Computed values

cubic Hf3Bi in Pm-3n, lattice fixed to that of Nb3Bi
functional: SCAN+rVV10
electronic DOS in a window of about ±0.2 eV centered on the Fermi energy: 1.010 states/eV per atom

tetragonal PdMn8 in I4/mmm
functional: DFT-r2SCAN
remark: doubtful: a missing or small moment may come from starting with too little spin, or none
electronic DOS in a window of about ±0.2 eV centered on the Fermi energy: 1.174 states/eV per atom

HfMgAl2 in P4/mmm, on the lattice of HfZnAl2
functional: DFT-r2SCAN
electronic DOS in a window of about ±0.2 eV centered on the Fermi energy: 0.245 states/eV per atom
average band velocity magnitude at E_F: 8.086 10⁵ m/s
ħω_p (directional average): 5.540 eV
ab-plane unscreened plasma frequency: 5.454 eV
intraband plasma energy for polarisation parallel to the c axis: 5.708 eV
(ρλ)_avg over directions: 15.21 10⁻¹⁶ Ω m²

trigonal Ba2AlAu in P3m1, lattice fixed to that of Ba2MgAu
functional: rSCAN
electronic DOS in a window of about ±0.2 eV centered on the Fermi energy: 1.145 states/eV per atom
average band velocity magnitude at E_F: 2.662 10⁵ m/s

CuSn3O4 in Amm2, on the lattice of CdSn3O4
functional: DFT-r2SCAN
electronic DOS in a window of about ±0.2 eV centered on the Fermi energy: 0.252 states/eV per atom

Ti2Ta4N3 in Cm
functional: PBEsol+SOC
electronic DOS in a window of about ±0.2 eV centered on the Fermi energy: 0.331 states/eV per atom

PtPdAgAl in P4mm
functional: r2SCAN+SOC
electronic DOS in a window of about ±0.2 eV centered on the Fermi energy: 0.253 states/eV per atom
average band velocity magnitude at E_F: 9.637 10⁵ m/s

tetragonal Y3FeZn2 in P4/mmm
functional: DFT-HSE06
remark: doubtful: the cell isn't fully relaxed
electronic DOS in a window of about ±0.2 eV centered on the Fermi energy: 0.538 states/eV per atom
spin polarization near the Fermi level: -10.71 %
C11: 53.26 GPa
C12: 79.64 GPa
C13: 56.45 GPa
C33: 81.75 GPa

tetragonal MoPd3Zn2 in P4/mmm
functional: r2SCAN+D3(BJ)
electronic DOS in a window of about ±0.2 eV centered on the Fermi energy: 0.455 states/eV per atom

tetragonal LaAuAlSi2 in I4mm
functional: DFT-r2SCAN
electronic DOS in a window of about ±0.2 eV centered on the Fermi energy: 0.244 states/eV per atom
ħω_p (directional average): 5.063 eV
ab-plane unscreened plasma frequency: 5.798 eV
intraband plasma energy for polarisation parallel to the c axis: 3.107 eV
(ρλ)_avg over directions: 17.24 10⁻¹⁶ Ω m²
ρ_0λ within the basal plane: 13.57 10⁻¹⁶ Ω m²

tau-MnAl in P4/mmm, -1% axial strain in the [100] direction
functional: DFT-r2SCAN
electronic DOS in a window of about ±0.2 eV centered on the Fermi energy: 0.503 states/eV per atom
average band velocity magnitude at E_F: 5.525 10⁵ m/s
spin polarization near the Fermi level: -43.56 %
maximum spin magnetic moment on a single atom: 2.900 μ_B
E(ε) − E(0): 0.904 meV/atom
axial stress under uniaxial loading (tensile positive): -2.397 GPa
measured: unstrained MnAl (τ, P4/mmm): ordered moment = 1.94 μB (for Mn)

TaWCo6 in P4/mmm
functional: HSE12s+SOC
electronic DOS in a window of about ±0.2 eV centered on the Fermi energy: 0.578 states/eV per atom

orthorhombic Y2B3C in Imm2
functional: DFT-HSE06
electronic DOS in a window of about ±0.2 eV centered on the Fermi energy: 0.194 states/eV per atom

Zr5Zn in P-62m
functional: HISS
electronic DOS in a window of about ±0.2 eV centered on the Fermi energy: 0.494 states/eV per atom
Voigt–Reuss–Hill shear modulus: 54.96 GPa
Hill Young's modulus E_H: 138.6 GPa
C11: 164.6 GPa
C12: 47.89 GPa
C13: 68.65 GPa

rhombohedral Lu2NS in R3m, lattice fixed to that of Sc2NS
functional: BEEF-vdW
electronic DOS in a window of about ±0.2 eV centered on the Fermi energy: 0.366 states/eV per atom
average band velocity magnitude at E_F: 4.437 10⁵ m/s

tetragonal Zn4HgO5 in I4/m
functional: AM05
electronic DOS in a window of about ±0.2 eV centered on the Fermi energy: 0.100 states/eV per atom